| compound | symmetry | system | theory | remark | result |
|---|---|---|---|---|---|
| orthorhombic dinickel germanide | Pmmn | - | r2SCAN+rVV10 | - | mean density of states in a window of roughly ±0.2 eV centred on EF 0.386 states/eV per atom; ħω_p (directional average) 4.160 eV; direction-averaged ρλ 14.01 10⁻¹⁶ Ω m² |
| hexagonal Mo5As2P3 | P-6m2 | constrained to the Ta5As2P3 lattice | HSE06 | - | mean density of states in a window of roughly ±0.2 eV centred on EF 0.378 states/eV per atom |
| orthorhombic ScLaC | Pmmn | - | PBEsol | - | mean density of states in a window of roughly ±0.2 eV centred on EF 1.082 states/eV per atom; Voigt–Reuss–Hill shear modulus 21.16 GPa; aggregate Young's modulus Y (VRH) 54.65 GPa; direction-averaged ρλ 17.60 10⁻¹⁶ Ω m²; Voigt-Reuss-Hill Poisson ratio ν_VRH 0.291; polycrystalline longitudinal elastic wave velocity vl 3.837 km s⁻¹ |
| orthorhombic PbSi4C | Imm2 | -2.4% strain applied along the [010] axis | mBEEF | - | mean density of states in a window of roughly ±0.2 eV centred on EF 0.235 states/eV per atom; strain energy 5.317 meV per atom; stress along the uniaxial loading direction (positive for tension) -3.787 GPa |
| cubic GaAlNb6 | Pm-3 | - | SOGGA | - | mean density of states in a window of roughly ±0.2 eV centred on EF 1.388 states/eV per atom |
| hexagonal Li2Ti | P6/mmm | constrained to the TiAg2 lattice | optB86b-vdW+SOC | - | mean density of states in a window of roughly ±0.2 eV centred on EF 0.955 states/eV per atom |
| orthorhombic W4TaMo | Cmmm | - | WC | - | mean density of states in a window of roughly ±0.2 eV centred on EF 0.404 states/eV per atom |
| rhombohedral TaV4 | R-3m | - | r2SCAN+SOC | - | mean density of states in a window of roughly ±0.2 eV centred on EF 1.554 states/eV per atom |
| monoclinic Ti3NbC2 | Pm | - | HSE06 | - | mean density of states in a window of roughly ±0.2 eV centred on EF 0.510 states/eV per atom |
| tetragonal Ag2InAu | P4/mmm | - | r2SCAN | - | mean density of states in a window of roughly ±0.2 eV centred on EF 0.258 states/eV per atom |
| tetragonal Bi2GaIn | I-42d | - | r2SCAN+SOC | - | mean density of states in a window of roughly ±0.2 eV centred on EF 0.100 states/eV per atom |
| orthorhombic Sn3CoFe2 | Cmmm | - | WC | doubtful: the result may owe much to the strain of another method's geometry | mean density of states in a window of roughly ±0.2 eV centred on EF 1.234 states/eV per atom; spin polarization near the Fermi level -45.44 %; max. atomic spin moment ms 1.730 μB |
| tetragonal Hg2SrGe2 | I4/mmm | - | PBEsol | - | mean density of states in a window of roughly ±0.2 eV centred on EF 0.368 states/eV per atom |
| CoPdO2 delafossite | - | shear strain of +2.4% between the [11-20] and [1-100] directions | v2-sregTM | - | mean density of states in a window of roughly ±0.2 eV centred on EF 0.142 states/eV per atom |
| tetragonal Cu2MgCa3 | P4/mmm | biaxially strained by -0.5% in the (100) plane | PBEsol | - | mean density of states in a window of roughly ±0.2 eV centred on EF 0.821 states/eV per atom; strain energy 0.203 meV per atom; average in-plane stress (tensile positive) -0.307 GPa |
| tetragonal Li2ScSb | P4/mmm | constrained to the ScAg2Sb lattice | OFR2 | - | mean density of states in a window of roughly ±0.2 eV centred on EF 0.300 states/eV per atom; average Fermi velocity 4.063 10⁵ m/s |
| hexagonal Al2Sc | P6/mmm | - | PBEsol | - | mean density of states in a window of roughly ±0.2 eV centred on EF 0.390 states/eV per atom; average Fermi velocity 5.389 10⁵ m/s |
| orthorhombic RuTi2Si2 | Immm | ε_biax = +1.6% in the (001) plane, all other strains zero | r2SCAN+SOC | - | mean density of states in a window of roughly ±0.2 eV centred on EF 0.666 states/eV per atom; strain energy 11.51 meV per atom; average in-plane stress (tensile positive) 7.530 GPa |
| orthorhombic Zr3MgN | Pmmm | under 4 GPa pressure | OFR2 | - | mean density of states in a window of roughly ±0.2 eV centred on EF 0.577 states/eV per atom |
| InGaBSb3 | Imm2 | - | PBEsol | - | mean density of states in a window of roughly ±0.2 eV centred on EF 0.089 states/eV per atom; Voigt–Reuss–Hill shear modulus 28.55 GPa; aggregate Young's modulus Y (VRH) 73.73 GPa; Voigt-Reuss-Hill Poisson ratio ν_VRH 0.291; Vickers hardness HV from an empirical formula 4.311 GPa; polycrystalline longitudinal elastic wave velocity vl 4.069 km s⁻¹ |
| hexagonal Al3La2Ge | P-6m2 | - | revTPSS | - | mean density of states in a window of roughly ±0.2 eV centred on EF 0.439 states/eV per atom |
| MgCd5 | P-62m | - | PBEsol | - | mean density of states in a window of roughly ±0.2 eV centred on EF 0.263 states/eV per atom; ħω_p (directional average) 6.641 eV; bare in-plane plasma frequency ωp,ab 5.943 eV; intraband plasma energy for polarisation parallel to the c axis 7.854 eV; direction-averaged ρλ 13.37 10⁻¹⁶ Ω m²; ρλ figure of merit for basal-plane transport 15.69 10⁻¹⁶ Ω m² |
| cubic ZnPd2Ni | Fm-3m | - | r2SCAN+SOC | - | mean density of states in a window of roughly ±0.2 eV centred on EF 0.817 states/eV per atom; max. atomic spin moment ms 0.779 μB; magnitude of the largest atomic orbital magnetic moment 0.077 μB |
| SrCu3O4 | Cmmm | -1% uniaxial strain along [010] | TM | - | mean density of states in a window of roughly ±0.2 eV centred on EF 0.391 states/eV per atom; max. atomic spin moment ms 0.000 μB |
| Y3Cu2Ag | P4/mmm | - | r2SCAN | - | mean density of states in a window of roughly ±0.2 eV centred on EF 0.554 states/eV per atom; ħω_p (directional average) 4.890 eV; bare in-plane plasma frequency ωp,ab 5.006 eV; intraband plasma energy for polarisation parallel to the c axis 4.651 eV; direction-averaged ρλ 12.50 10⁻¹⁶ Ω m²; ρλ figure of merit for basal-plane transport 11.69 10⁻¹⁶ Ω m² |
| tetragonal NiEuGe3 | I4mm | - | PBEsol+U | - | mean density of states in a window of roughly ±0.2 eV centred on EF 0.322 states/eV per atom; spin polarization near the Fermi level 1.86 %; max. atomic spin moment ms 6.704 μB |
| tetragonal Zr3HfC4 | I4/mmm | - | SG4 | - | mean density of states in a window of roughly ±0.2 eV centred on EF 0.144 states/eV per atom |
| Pd2CuSn4 | R-3m | at 3 GPa | LDA | - | mean density of states in a window of roughly ±0.2 eV centred on EF 0.360 states/eV per atom |
| SrCd2PtPb | I4mm | - | BEEF-vdW | - | mean density of states in a window of roughly ±0.2 eV centred on EF 0.548 states/eV per atom |
| tetragonal Zn2AgAu3 | P4/mmm | - | HLE17 | - | mean density of states in a window of roughly ±0.2 eV centred on EF 0.252 states/eV per atom |
| 1T-titanium(IV) selenide | - | +1.2% strain applied along the [1-100] axis | vdW-DF3-opt1 | - | mean density of states in a window of roughly ±0.2 eV centred on EF 0.333 states/eV per atom; average Fermi velocity 3.773 10⁵ m/s; strain energy 0.873 meV per atom; stress along the uniaxial loading direction (positive for tension) 1.245 GPa |
| hexagonal Ga2Al4Ca3 | P-62m | - | r2SCAN+rVV10 | doubtful | mean density of states in a window of roughly ±0.2 eV centred on EF 0.327 states/eV per atom |